Calculated properties

freestanding HfO<sub>2</sub> membrane with (101) faces and 6 cation layers, derived from the tetragonal P42/nmc polymorph, Al in the cation layer nearest the surface, 2 Al-for-Hf substitution and 1 missing O per 45 Å² cell, nothing adsorbed, axes of the 3.6 × 3.6 × 5.2 Å cell | PBEsol on r2SCAN+rVV10 geometries (remark: not checked against measurements; the doped film is only metastable) | solution energy (taking up corundum and giving off monoclinic HfO2) 0.477 eV per Al | change on doping in the vacuum-level step (face near the dopants minus far face) 0.11 eV